Computed values

## triclinic C₁₇H₁₉MnO₂ (P1̄)
r2SCAN+rVV10 results
electron occupation of the 3d subshell per manganese atom: 5.8
VBM-referenced center of mass of the occupied Mn 3d partial DOS: -1.46 eV
electron occupation of the 1s subshell per hydrogen atom: 0.7
VBM-referenced center of mass of the occupied H 1s partial DOS: -5.70 eV
electron occupation of the 2p subshell per carbon atom: 2.8
VBM-referenced center of mass of the occupied C 2p partial DOS: -5.00 eV

## tetragonal ZrVO₄ (I4₁md)
r2SCAN+U results
electron occupation of the 4d subshell per zirconium atom: 1.7
VBM-referenced center of mass of the occupied Zr 4d partial DOS: -4.68 eV
electron occupation of the 3d subshell per vanadium atom: 2.9
VBM-referenced center of mass of the occupied V 3d partial DOS: -3.65 eV
electron occupation of the 2p subshell per oxygen atom: 4.9
VBM-referenced center of mass of the occupied O 2p partial DOS: -3.73 eV

## BiOSe (I4/mmm)
r²SCAN results
electron occupation of the 6s subshell per bismuth atom: 1.8
VBM-referenced center of mass of the occupied Bi 6s partial DOS: -9.81 eV
electron occupation of the 6p subshell per bismuth atom: 1.5
VBM-referenced center of mass of the occupied Bi 6p partial DOS: -4.45 eV
electron occupation of the 2p subshell per oxygen atom: 4.9
VBM-referenced center of mass of the occupied O 2p partial DOS: -3.93 eV

## monoclinic C₁₄H₈Cl₂O₂ (P2/c)
r2SCAN+rVV10 results
electron occupation of the 3p subshell per chlorine atom: 5.1
VBM-referenced center of mass of the occupied Cl 3p partial DOS: -3.30 eV

## monoclinic Ca₅Co₂Nb₄O₁₈ (Pc)
r2SCAN+U results
electron occupation of the 3d subshell per cobalt atom: 7.1
VBM-referenced center of mass of the occupied Co 3d partial DOS: -2.03 eV
electron occupation of the 4d subshell per niobium atom: 2.6
VBM-referenced center of mass of the occupied Nb 4d partial DOS: -3.82 eV
electron occupation of the 2p subshell per oxygen atom: 5.0
VBM-referenced center of mass of the occupied O 2p partial DOS: -2.36 eV

## rhombohedral KSb₂O₄H₂Te₂ (R3̄)
r²SCAN results
electron occupation of the 3p subshell per potassium atom: 6.0
VBM-referenced center of mass of the occupied K 3p partial DOS: -14.01 eV
electron occupation of the 5s subshell per antimony atom: 1.5
VBM-referenced center of mass of the occupied Sb 5s partial DOS: -7.82 eV
electron occupation of the 5p subshell per antimony atom: 1.6
VBM-referenced center of mass of the occupied Sb 5p partial DOS: -5.13 eV

## Ni(H2PO2)2·6H2O (C2/c)
r2SCAN+rVV10 results
electron occupation of the 2p subshell per oxygen atom: 5.1
VBM-referenced center of mass of the occupied O 2p partial DOS: -4.11 eV

## monoclinic Cs₃AuO₂ (P2₁/c)
r2SCAN+rVV10 results
electron occupation of the 5p subshell per cesium atom: 5.9
VBM-referenced center of mass of the occupied Cs 5p partial DOS: -8.74 eV
electron occupation of the 5d subshell per gold atom: 9.4
VBM-referenced center of mass of the occupied Au 5d partial DOS: -3.36 eV
electron occupation of the 2p subshell per oxygen atom: 5.3
VBM-referenced center of mass of the occupied O 2p partial DOS: -1.73 eV

## triclinic C₁₂H₁₀Br₄Hg₂N₄ (P1̄)
r2SCAN+rVV10 results
electron occupation of the 5d subshell per mercury atom: 9.9
VBM-referenced center of mass of the occupied Hg 5d partial DOS: -5.47 eV
electron occupation of the 2p subshell per carbon atom: 2.7
VBM-referenced center of mass of the occupied C 2p partial DOS: -5.34 eV
electron occupation of the 2p subshell per nitrogen atom: 3.5
VBM-referenced center of mass of the occupied N 2p partial DOS: -4.80 eV

## 3R β-copper thiocyanate
r²SCAN results
electron occupation of the 3p subshell per sulfur atom: 4.4
VBM-referenced center of mass of the occupied S 3p partial DOS: -5.26 eV

## orthorhombic Sr₃Pd₄Sn₄ (Immm)
r²SCAN results
electron occupation of the 4d subshell per palladium atom: 9.5
DOS-weighted average of E − E_F over occupied Pd 4d states: -3.01 eV
electron occupation of the 5s subshell per tin atom: 1.5
DOS-weighted average of E − E_F over occupied Sn 5s states: -7.45 eV
electron occupation of the 5p subshell per tin atom: 3.1
DOS-weighted average of E − E_F over occupied Sn 5p states: -2.33 eV

## tetragonal Pd₂Al₃ (I4/mmm)
r²SCAN results
electron occupation of the 4d subshell per palladium atom: 9.3
DOS-weighted average of E − E_F over occupied Pd 4d states: -4.41 eV
electron occupation of the 3p subshell per aluminum atom: 2.2
DOS-weighted average of E − E_F over occupied Al 3p states: -4.52 eV

## trigonal rubidium scandium double tungstate (P3̄m1)
r²SCAN results
electron occupation of the 4p subshell per rubidium atom: 6.0
VBM-referenced center of mass of the occupied Rb 4p partial DOS: -7.93 eV
electron occupation of the 3d subshell per scandium atom: 1.1
VBM-referenced center of mass of the occupied Sc 3d partial DOS: -2.75 eV
electron occupation of the 5d subshell per tungsten atom: 3.2
VBM-referenced center of mass of the occupied W 5d partial DOS: -3.31 eV

## Cs2RbCeCl6 (Fm-3m)
r2SCAN+U results
electron occupation of the 5p subshell per cesium atom: 6.0
VBM-referenced center of mass of the occupied Cs 5p partial DOS: -8.84 eV
electron occupation of the 4p subshell per rubidium atom: 6.0
VBM-referenced center of mass of the occupied Rb 4p partial DOS: -10.36 eV
electron occupation of the 5d subshell per cerium atom: 1.6
electron occupation of the 4f subshell per cerium atom: 1.2

## orthorhombic Sn₂GeAsP₂ (Fmm2)
r²SCAN results
electron occupation of the 4s subshell per arsenic atom: 1.6
DOS-weighted average of E − E_F over occupied As 4s states: -11.05 eV
electron occupation of the 4p subshell per arsenic atom: 3.5
DOS-weighted average of E − E_F over occupied As 4p states: -3.52 eV
electron occupation of the 3p subshell per phosphorus atom: 3.6
DOS-weighted average of E − E_F over occupied P 3p states: -3.68 eV

## monoclinic CoNi₂ (P2₁/m)
r²SCAN results
electron occupation of the 3d subshell per cobalt atom: 7.7
DOS-weighted average of E − E_F over occupied Co 3d states: -2.95 eV
electron occupation of the 3d subshell per nickel atom: 8.8
DOS-weighted average of E − E_F over occupied Ni 3d states: -2.42 eV